Crystal; Space group; Case; Method; Remark; ²⁹Si HFC Axx (principal value of smallest magnitude) [MHz]; ²⁹Si principal hyperfine coupling constant (intermediate in magnitude) [MHz]; ²⁹Si principal hyperfine coupling constant of largest magnitude [MHz]
diamond cubic Si; Fd-3m; interstitial Zn, charge +1, spin 1/2, about Td symmetry, nucleus: Si with 4 Si at 2.35 to 2.36 Å, 4.83 Å from the atom with the most spin, mean of 4 alike; HSE06; "probably depends on the cell's size; the isotropic part lacks core polarization"; -60.7; -60.7; -75.8